Crystal, Space group, System, Method, Remark, D(E) averaged from about 0.2 eV below to about 0.2 eV above EF [states/eV per atom]
TaPt2S2Se4, "Cm, monoclinic", "free-standing 2D crystal, 1 layer thick", LDA, "doubtful: the k-mesh, or the interpolation on it, may be too coarse", 0.507